DFT results

r2SCAN molecular dynamics run on TiN(100) slab, bare before N was replaced by 2 O at 11.2 per nm², recoil ejection of O from the surface, kick along the outward normal to the O atom, which has 2 O-Ti bonds to the surface and lies 0.08 Å below the highest atom, 0.71 nm² cell at 0 K, one trajectory after a recoil of 11.31 eV finished: kinetic energy of the O along the normal (at 4.71 fs) = 9.91 eV, kinetic energy of the O along the normal (at 9.97 fs) = 7.06 eV, kinetic energy of the O along the normal (at 15.22 fs) = 4.71 eV, kinetic energy of the O along the normal (at 22.88 fs) = 3.17 eV, kinetic energy of the O along the normal (at 31.93 fs) = 2.16 eV, kinetic energy of the O along the normal (at 42.42 fs) = 1.48 eV